Ni-Pt compound NiPt2 in #166 by r²SCAN -> shear modulus of elasticity 80 GPa, Young's modulus E 216 GPa
Cs2GeTeS2 in #12 by r2SCAN+rVV10 -> shear modulus of elasticity 7 GPa, Young's modulus E 17 GPa
nickel tin germanide Ni3SnGe in #187 by r²SCAN -> shear modulus of elasticity 64 GPa, Young's modulus E 170 GPa
Mg2BiI in I-42d by r2SCAN+rVV10 -> shear modulus of elasticity 7 GPa, Young's modulus E 19 GPa